Calculations on orthorhombic Cu₂PbO₃ (space group Pmmn) with r2SCAN+U+rVV10, with HSE06's ε∞ yield a highest Γ-point phonon frequency including LO–TO splitting of 670 1/cm and a total width Δω of the hyperbolic spectral ranges of 316 1/cm. With r2SCAN+rVV10, we obtain for rhombohedral TaCu₃Te₃S (space group R3m) a net spin moment of 0.00 μ_B/atom. With AMSET without the carriers' screening of phonons (r2SCAN's bands fitted to HSE06's, with spin-orbit coupling), we obtain for löllingite (FeAs₂) an AMSET-calculated electron mobility μe at 300 K of 88 cm²/Vs, an AMSET-calculated power factor (PF) at 300 K, maximised over electron concentration of 23.1 μW/(cm K²), an n-type Seebeck coefficient S (10¹⁹ cm⁻³, 300 K, AMSET) of -351 uV/K, a maximum figure of merit zT under electron doping at 300 K using an assumed lattice thermal conductivity of 0.51, a second-best-axis μn at 300 K computed with AMSET of 85 cm²/Vs and a Fröhlich scattering rate for electrons in the pristine material at 300 K of 17.3 per ps. With r2SCAN, we obtain for a (203̄)-oriented monoclinic AuAg₂Ge₂Si₃P₆ surface (space group Cm) (remark: may be polar) a surface energy of 1.01 J/m^2. With r2SCAN+D4, we obtain for ZrTa2 (space group P-3m1) an E_form of 0.14 eV atom⁻¹. Calculations on trigonal Ta₂Rh₂Li₂O₉ (space group P3̄c1) (temperature: 300) with Boltzmann equation in PET-MAD, on a structure that the potential relaxed and DFT didn't yield a MLIP-BTE ⟨κ_lat⟩ at 300 K of 3.67 W/mK, an average lattice thermal conductivity without isotope scattering at 300 K from the Boltzmann transport equation with a machine-learned interatomic potential of 3.71 W/mK, a MLIP-BTE average phonon linewidth normalized by frequency at 300 K of 5.51 %, a wave-like tunneling fraction of κL at 300 K from the Boltzmann transport equation with a machine learning potential of 16.33 %, a four-phonon scattering fraction for heat-carrying phonons at 300 K (BTE, MLIP) of 7.4 % and a MLIP-BTE mean free path Λ50 at 50% thermal conductivity accumulation at 300 K of 52.4 nm. Calculations on monoclinic ZnMgSi₂N₄ (space group P2₁) with r2SCAN yield a net spin moment of 0.00 μ_B/atom. With r2SCAN, we obtain for tetragonal Nb₄PbO₆ (space group P4/mmm) an elastic shear modulus of 101 GPa and a Young's modulus (Y) of 261 GPa. With r2SCAN, we obtain for trigonal Sc₃P₂S (space group P3̄m1) a density ρ of 3.42 g/cm³, an energy above the convex hull of competing phases of 10 meV atom⁻¹ and a DOS(EF) of 0.25 per eV per atom. Calculations on SrBi4Si3O13 (space group P63) with r2SCAN yield an E_form of -2.29 eV atom⁻¹. Calculations on a (100)-oriented monoclinic Ga₃Mg₃N₅ surface (space group P2₁/c) with r2SCAN yield a surface energy of 0.73 J/m^2. Calculations on monoclinic Mn₃CoN₄ (space group C2/m) with r2SCAN yield an elastic shear modulus of 132 GPa and a Young's modulus (Y) of 335 GPa. With r2SCAN, we obtain for rhombohedral Mg₂BN₂Cl (space group R3̄m) a calculated band gap Eg of 3.69 eV. With r2SCAN, we obtain for rhombohedral VTiMgB₂N₂ (space group R3m) a bulk modulus of 234 GPa. Calculations on tetragonal NiMg₃O₄ (space group P4/mmm) with r2SCAN+U yield a net spin moment of 0.00 μ_B/atom. With r2SCAN, we obtain for a (102)-oriented orthorhombic Be₃Ru surface (space group Pmmn) a surface energy of 2.47 J/m^2. Calculations on triclinic KPOF₅ (space group P1̄) with HSE06 yield a calculated direct band gap of 6.73 eV. With the Boltzmann equation for a metal (r2SCAN, scaled by Ziman's formula, with PBEsol's spin-orbit correction), we obtain for tetragonal Ru₂Ta₃ (space group P4/m) (spin-orbit: if heavy) a ρph(77 K) from Ziman's formula (r2SCAN, with any SOC correction) of 20.96 μΩ·cm. Calculations on trigonal Cu₃CsO₂ (space group P3̄m1) (temperature: 300) with derived from AMSET without the carriers' screening of phonons (r2SCAN's bands fitted to HSE06's, with spin-orbit coupling), and from the phonons' Boltzmann equation (r2SCAN+U) yield a maximum n-type thermoelectric figure of merit at 900 K (κL scaled from 300 K) of 0.96. Calculations on trigonal Sn₂In₁₁Mg₂Y₃N₁₈ (space group P3) (temperature: 300, grain: 50) with Boltzmann equation in PET-MAD, on a structure that the potential relaxed and DFT didn't yield a wave-like tunneling fraction of κL at 300 K from the Boltzmann transport equation with a machine learning potential of 2.00 %, a four-phonon scattering fraction for heat-carrying phonons at 300 K (BTE, MLIP) of 4.0 %, a MLIP-BTE mean free path Λ50 at 50% thermal conductivity accumulation at 300 K of 153.7 nm, a κL along a at 300 K (MLIP, BTE) of 17.03 W/mK, a BTE-calculated LTC along the b axis at 300 K using a machine-learning force field (MLFF) of 17.03 W/mK and a lattice thermal conductivity κL in the c direction at 300 K from the phonon BTE with a machine learning interatomic potential of 16.09 W/mK. Calculations on trigonal Ni₃P (space group P3̄c1) with r2SCAN, with independent particles yield an extinction coefficient k of the film at 193 nm of 1.47 and a Re(ñ) of the film at 193 nm of 2.02. With r2SCAN, we obtain for Ti5Ta7C8 (space group R3m) a density ρ of 10.80 g/cm³, an energy above the convex hull of competing phases of 3 meV atom⁻¹, an atomisation energy per atom of 7.86 eV atom⁻¹ and a DOS(EF) of 0.155 per eV per atom. Calculations on KSbSeS (space group P1) with r2SCAN+rVV10 yield an E_form of -0.83 eV atom⁻¹. Calculations on orthorhombic VF₂ (space group Pmn2₁) with r2SCAN+U (remark: the magnetic order is undecided) yield a site magnetic moment (max.) of 2.27 μ_B, a saturation magnetization of 0.00 T and a min(E_non-FM) − EFM of -5 meV per magnetic atom.